BiO₆Sb₂Zr₆ in Fmmm, #69 | PBEsol (remark: doubtful: it relaxed to a cell whose proportions differ from the given one's by over 8%) | DOS within ~0.4 eV of EF 0.313 states/eV per atom | formation energy referenced to the I4/mmm phases of Zr₂BiO₂ and Zr₂SbO₂ 1.243 meV atom⁻¹
MnZn in Pm3̄m, #221 | PBEsol | DOS within ~0.4 eV of EF 0.607 states/eV per atom | spin polarisation in the vicinity of the Fermi level -42.57 % | maximum site-projected spin moment 2.806 μ_B | MAE per atom (> 0 for easy axis) 0.000 meV atom⁻¹ | volumetric magnetocrystalline anisotropy Kmc (positive for easy axis, negative for easy plane) 0.000 MJ/m³ | orbital magnetic moment of the most magnetic element 0.009 μ_B; vs lab value: magnetic anisotropy constant 0.0032 MJ/m³ (β1, CsCl type, 293 K, preliminary value); Mn0.50Zn0.50 (alloy, β1, CsCl type, Pm-3m): ordered moment 3.4 μB (for Mn, canted, total Mn moment, neutron diffraction)